First-principles data

ZrIn$_{2}$Cl$_{6}$ (P$\bar{3}$m1) by SevenNet-l3i5 (machine-learned potential) => enthalpy of formation -1.43 eV/atom
Ga$_{2}$AgSc$_{3}$ (P4/mmm) by PBEsol (remark: without LO-TO splitting) => maximum zone-center phonon frequency (no LO-TO splitting) 227 cm^-1
GaMn (P2$_{1}$3), lattice parameters set to MnSi values by r2SCAN (remark: without LO-TO splitting) => maximum zone-center phonon frequency (no LO-TO splitting) 359 cm^-1
PdIrTi$_{6}$ (I4/mmm) by HSE06 => enthalpy of formation -0.45 eV/atom
ZnRb$_{2}$GeS$_{4}$ (I$\bar{4}$2m) by PET-OMAD-S (machine-learned potential) => isotropic shear modulus μ (Hill approximation) 15.91 GPa, Young's modulus E in the Hill approximation 39.95 GPa, elastic stiffness coefficient c$_{11}$ 47.68 GPa, elastic stiffness coefficient c$_{12}$ 12.18 GPa, elastic stiffness coefficient c$_{13}$ 7.87 GPa, elastic stiffness coefficient c$_{33}$ 105.9 GPa
B$_{5}$PAsSb$_{3}$ (R3m), (10$\bar{1}$0)-plane biaxial strain: +0.75% by r2SCAN => computed band gap 0.57 eV
InPtZrLi (F$\bar{4}$3m), +2% biaxial (001) strain at constant perpendicular cell length by r2SCAN => average nearest-neighbour interatomic distance 2.856 Å, shortest In–neighbor distance in the first coordination shell 2.856 Å, longest In bond length in the first coordination shell 2.856 Å
BaYTe₂ (#166) by PBEsol => ⟨ρλ⟩ (orientational average) 21.88 10⁻¹⁶ Ω m², in-plane ρ$_{0}$ × λ (⊥ c) 20.29 10⁻¹⁶ Ω m², ρλ along the c-axis 25.94 10⁻¹⁶ Ω m², Poisson's ratio (Hill) 0.274, v$_{L}$ (polycrystal) 3.723 km/s, polycrystalline transverse sound velocity 2.078 km/s